DFT results

CoPtSi (space group F4̄3m); MS-B86bl; density of states within about 0.2 eV of the Fermi level 0.405 states/eV per atom; mean Fermi velocity 7.149 10⁵ m/s
Co4PdNi (space group P-6m2), (11-20) surface, 7.6 Å film; PBEsol; magnetic moment 1.3 μB per atom
Sc₅AgS₈ (space group I4̄m2), Se dopant on a S site (next to 4 Sc), 1 in 16; MACE-MPA-0 (machine-learned potential); substitution energy 0.3 eV
ordered AuBr₀.₅I₀.₅ (space group Cmme), neutral antisite I on the Br sublattice, 32-atom cell; DD-r²SCANH; computed widest gap near the Fermi level 2.637 eV; computed gap between filled and empty levels 2.637 eV
ordered MgZr₀.₅Ti₀.₅ (space group P4mm); r²SCAN+D3(BJ); formation energy 0.0 eV per atom
BaPbCl4 (space group P4/mmm); LDA; hole mass (harmonic mean over directions) 1.537 m_e
BaIn3Bi2 (space group C2/m); HSE12s; density of states within about 0.4 eV of the Fermi level 0.350 states/eV per atom
(101̄0)-oriented BaIrGa₂ surface (space group P6₃/mmc), 11.1 Å film; SG4; density of states within about 0.2 eV of the Fermi level 0.795 states/eV per atom